DFT results

compound  case  functional  remark  activation barrier from the adsorbed reactant [eV]
SiH2N(CH3)2–H bond-breaking step SiH3N(CH3)2* → SiH2N(CH3)2* + H* on Si-terminated t-WSi2(112) with 9.6 CO nm⁻² preadsorbed  surface cell area 1.24 nm²  optB88-vdW//rev-vdW-DF2  the same calculation in rev-vdW-DF2 missed its lab check on clean surfaces' barriers; the surface itself rearranges; the layer rearranges into a lower form than its reference; an adsorbed state may be short-lived; the layer has a lower arrangement that the search missed; the barrier may be far too high, as the path may not begin at the reactant's lowest pose; the saddle has no imaginary mode on a rigid slab; counts from the reactant's rearranged layer; the search may have missed a lower arrangement of the layer; may include a further rebuilding of the surface; the layer is metastable  0.73
the reaction Ru(cymene)(tmm)* → Ru(CH2C(CH)CH2)(cymene)* + H* on Ru(0001) precovered with 7.5 NH per nm²  1.59 nm² cell, cymene: p-cymene, tmm: trimethylenemethane  r2SCAN+rVV10//rev-vdW-DF2  the same calculation in rev-vdW-DF2 missed its lab check on clean surfaces' barriers; the layer has a lower arrangement that the search missed  0.78
reaction Ir(C2H4)2(Cp)* → Ir(C2H4)(Cp)* + C2H4* on Ir(211) precovered with 1.6 (Cp) per nm²  surface cell area 1.82 nm²  rev-vdW-DF2  this method missed its lab check on clean surfaces' barriers; an adsorbate's ring lies on the surface, and has nearly left its metal  0.43
the reaction Pt(CH3)2(CO)2* → Pt(CH3)2(CO)* + CO* on Si-terminated PtSi(011) (axes b < a < c) precovered with 17.7 Pt per nm²  1.58 nm² cell  optB88-vdW//rev-vdW-DF2  the same calculation in rev-vdW-DF2 missed its lab check on clean surfaces' barriers; an adsorbed state may be short-lived; it may split as it lands  0.11